DFT results

1. LaF3 (0001), reaction La* + 3 F* + iPrOH(g) → La vacancy + LaF2(OiPr)(g) + HF(g) at a top La atom (originally bonded to 9 F), 1.33 nm² surface cell: r2SCAN+rVV10 (remark: this method missed its lab check on which materials etch) overall reaction energy per atom removed 6.94 eV
2. bulk crystalline TiO2 (I41/amd), etch reaction TiO2(s) + 4 Hhfac(g) → Ti(hfac)4(g) + 2 H2O(g): r2SCAN+rVV10 overall reaction energy per atom removed -0.04 eV
3. bulk MnCl2 (R-3m), etch reaction MnCl2(s) + CO(g) → MnCl2(CO)(g): RPBE//r2SCAN+rVV10 (remark: only r2SCAN+rVV10 has a lab check's verdict) overall reaction energy per atom removed 0.65 eV
4. bulk crystalline CuCl2 (C2/m), etch reaction CuCl2(s) + N2H4(g) → CuCl2(N2H4)(g): r2SCAN+rVV10 overall reaction energy per atom removed 0.48 eV
5. fluorinated monoclinic ZrO2(-111), with 18.0 F per nm², reaction Zr* + 4 F* + HI(g) → Zr vacancy + ZrF3I(g) + HF(g) at a top Zr atom (originally bonded to already come out onto the surface, 6.4 Å from its site, and has 6 F), in a rebuilt form of the surface, 1.33 nm² cell: HSE06-D3(BJ)//r2SCAN+rVV10 (remark: r2SCAN+rVV10 missed its lab check on which materials etch; the surface has many rebuilt forms, and lower ones may exist; the surface is metastable, as it has a lower form) overall reaction energy per atom removed 2.69 eV
6. a-Al2O3 with 7.2 F/nm², reaction Al* + 3 F* + TMEDA(g) → Al vacancy + AlF3(TMEDA)(g) (TMEDA = tetramethylethylenediamine) at a top Al atom (originally bonded to 2 O and 2 F), 1.11 nm² surface cell: ωB97M-V//r2SCAN+rVV10 (remark: not checked against measurements; one patch of a glass that a learned potential made; the surface is metastable, as it has a lower form) overall reaction energy per atom removed 0.92 eV
7. bulk HfF4 (C2/c), etch reaction HfF4(s) + TMEDA(g) → HfF4(TMEDA)(g) (TMEDA = tetramethylethylenediamine): ωB97M-V//r2SCAN+rVV10 (remark: only r2SCAN+rVV10 has a lab check's verdict) overall reaction energy per atom removed 0.58 eV
8. LaCl3 (10-10), reaction La* + 3 Cl* + Hacac(g) → La vacancy + LaCl2(acac)(g) + HCl(g) at a top La atom (originally bonded to 8 Cl), 1.96 nm² surface cell: rev-vdW-DF2//r2SCAN+rVV10 (remark: r2SCAN+rVV10 missed its lab check on which materials etch) overall reaction energy per atom removed 3.90 eV
9. amorphous HfO2 with 6.7 F per nm², reaction Hf* + 4 F* + 4 SiCl4(g) → Hf vacancy + HfCl4(g) + 4 SiFCl3(g) at a top Hf atom (originally bonded to 5 F and 1 O), 1.19 nm² cell: rev-vdW-DF2//r2SCAN+rVV10 (remark: r2SCAN+rVV10 missed its lab check on which materials etch; one patch of a glass that a learned potential made; the surface is metastable, as it has a lower form) overall reaction energy per atom removed 2.32 eV
10. ZnF2 (110), reaction Zn* + 2 F* + 2 CO(g) → Zn vacancy + ZnF2(CO)2(g) at a top Zn atom (originally bonded to 5 F), 1.65 nm² surface cell: ωB97M-V//r2SCAN+rVV10 (remark: not checked against measurements) overall reaction energy per atom removed 3.49 eV
11. bulk crystalline GaF3 (R-3c), etch reaction GaF3(s) + 2 HCl(g) → GaFCl2(g) + 2 HF(g): RPBE//r2SCAN+rVV10 (remark: only r2SCAN+rVV10 has a lab check's verdict) overall reaction energy per atom removed 0.38 eV
12. InF3 (01-12), reaction In* + 3 F* + 2 HBr(g) → In vacancy + InFBr2(g) + 2 HF(g) at a top In atom (originally bonded to 6 F), 1.17 nm² surface cell: HSE06-D3(BJ)//r2SCAN+rVV10 (remark: r2SCAN+rVV10 missed its lab check on which materials etch) overall reaction energy per atom removed 2.96 eV
13. bulk crystalline MgCl2 (R-3m), etch reaction MgCl2(s) + HNMe2(g) → MgCl(NMe2)(g) + HCl(g): HSE06-D3(BJ)//r2SCAN+rVV10 (remark: only r2SCAN+rVV10 has a lab check's verdict) overall reaction energy per atom removed 4.41 eV
14. bulk crystalline ZnCl2 (Pna21), etch reaction ZnCl2(s) + 2 CO(g) → ZnCl2(CO)2(g): rev-vdW-DF2//r2SCAN+rVV10 (remark: only r2SCAN+rVV10 has a lab check's verdict) overall reaction energy per atom removed 0.98 eV
15. bulk crystalline CaF2 (Fm-3m), etch reaction CaF2(s) + HCl(g) → CaFCl(g) + HF(g): HSE06-D3(BJ)//r2SCAN+rVV10 (remark: only r2SCAN+rVV10 has a lab check's verdict) overall reaction energy per atom removed 4.24 eV
16. HfF4 (100), reaction Hf* + 4 F* + 3 CF3COOH(g) → Hf vacancy + HfF(CF3COO)3(g) + 3 HF(g) at a top Hf atom (originally bonded to 6 F), 1.52 nm² surface cell: RPBE//r2SCAN+rVV10 (remark: r2SCAN+rVV10 missed its lab check on which materials etch) overall reaction energy per atom removed 2.04 eV
17. bulk crystalline ZnO (P63mc), etch reaction ZnO(s) + 2 HCl(g) + NMe3(g) → ZnCl2(NMe3)(g) + H2O(g): r2SCAN+rVV10 overall reaction energy per atom removed -1.04 eV
18. NiF2 (110), reaction Ni* + 2 F* + 2 Sn(acac)2(g) → Ni vacancy + Ni(acac)2(g) + 2 SnF(acac)(g) at a top Ni atom (originally bonded to 5 F), 1.20 nm² surface cell: rev-vdW-DF2//r2SCAN+rVV10 (remark: r2SCAN+rVV10 missed its lab check on which materials etch; another spin state is close in energy) overall reaction energy per atom removed 1.54 eV
19. β-PbF2(111), reaction Pb* + 2 F* + Hhfac(g) → Pb vacancy + PbF(hfac)(g) + HF(g) at a top Pb atom (originally bonded to 7 F), 1.35 nm² cell: rev-vdW-DF2//r2SCAN+rVV10 (remark: r2SCAN+rVV10 missed its lab check on which materials etch; the vacancy's form may be peculiar to r2SCAN+rVV10) overall reaction energy per atom removed 2.90 eV
20. bulk CoCl2 (R-3m), etch reaction CoCl2(s) + 2 CH3CN(g) → CoCl2(CH3CN)2(g): HSE06-D3(BJ)//r2SCAN+rVV10 (remark: only r2SCAN+rVV10 has a lab check's verdict) overall reaction energy per atom removed 0.60 eV
21. fluorine-terminated m-ZrO2(-111) with a F surface density of 18.0 nm⁻², reaction Zr* + 4 F* + 3 C2H6(g) → Zr vacancy + ZrF(C2H5)3(g) + 3 HF(g) at a top Zr atom (originally bonded to already come out onto the surface, 6.4 Å from its site, and has 6 F), rebuilt surface, 1.33 nm² simulation cell: RPBE//r2SCAN+rVV10 (remark: r2SCAN+rVV10 missed its lab check on which materials etch; the surface has many rebuilt forms, and lower ones may exist; the surface is metastable, as it has a lower form) overall reaction energy per atom removed 8.58 eV
22. bare CuO(111), reaction Cu* + 2 Hhfac(g) → Cu vacancy holding 2 H + Cu(hfac)2(g) at a top Cu atom (originally bonded to 3 O), 1.39 nm² cell: r2SCAN+rVV10 (remark: this method missed its lab check on which materials etch; another spin state is close in energy; r2SCAN+rVV10 distorts this crystal's cell) overall reaction energy per atom removed -0.92 eV
23. YF3 (010), reaction Y* + 3 F* + 2 H(Me2amd)(g) → Y vacancy + YF(Me2amd)2(g) + 2 HF(g) (Me2amd = N,N'-dimethylacetamidinate) at a top Y atom (originally bonded to 8 F), 1.66 nm² surface cell: HSE06-D3(BJ)//r2SCAN+rVV10 (remark: r2SCAN+rVV10 missed its lab check on which materials etch) overall reaction energy per atom removed 6.26 eV
24. bulk crystalline ScF3 (Pm-3m), etch reaction ScF3(s) + Hacac(g) → ScF2(acac)(g) + HF(g): HSE06-D3(BJ)//r2SCAN+rVV10 (remark: only r2SCAN+rVV10 has a lab check's verdict) overall reaction energy per atom removed 2.76 eV